Relaxed structures from a DFT study of the aqueous cleavage of the B-O bond of B(OH)F-OSi(OH)3 (a cluster model of borosilicate glass) by HF; 3 further explicit waters

They can include metastable forms and fragments. Learned potentials proposed many of the starting structures.

The products' complex (1 B, 2 F, 11 H, 8 O and 1 Si atoms, singlet), relaxed in B3LYP-D4 in a continuum of water:
23
pbc="F F F"
O -0.643 4.148 0.928
Si -0.513 2.566 0.552
O -1.554 2.242 -0.669
O 1.052 2.314 0.098
O -0.768 1.637 1.857
B -1.065 -1.485 0.055
O -1.404 -0.902 1.315
F -1.807 -2.633 -0.269
F -1.258 -0.508 -0.963
O 1.213 -3.11 -2.105
O 0.387 -1.913 0.043
O 2.114 -0.149 0.713
H -1.514 4.512 1.148
H -1.623 1.301 -0.922
H 1.377 2.718 -0.721
H -1.296 -1.515 2.057
H -0.992 0.678 1.708
H 0.798 -2.754 -2.908
H 0.982 -4.054 -2.104
H 1.075 -1.191 0.298
H 0.694 -2.378 -0.807
H 1.801 0.754 0.466
H 2.945 -0.278 0.231

The reactants' complex (1 B, 2 F, 11 H, 8 O and 1 Si atoms, singlet), relaxed in B3LYP-D4 in a continuum of water:
23
pbc="F F F"
O 0.733 -2.082 1.416
Si 1.663 -0.975 0.691
O 3.118 -0.939 1.421
O 1.915 -1.237 -0.909
O 0.891 0.471 0.722
B 1.119 1.741 0.286
O 0.176 2.698 0.238
F 2.368 2.083 -0.117
F -1.713 -2.266 0.515
O -2.132 -0.375 -0.823
O -2.289 1.766 0.862
O -0.048 0.04 -2.431
H -0.207 -2.185 1.112
H 3.172 -0.975 2.389
H 2.323 -2.064 -1.209
H -0.727 2.389 0.503
H -2.203 0.415 -0.229
H -1.356 -0.21 -1.435
H 0.699 -0.468 -2.044
H -3.026 2.377 0.692
H -2.392 1.494 1.789
H -1.907 -1.373 -0.12
H -0.176 -0.326 -3.32
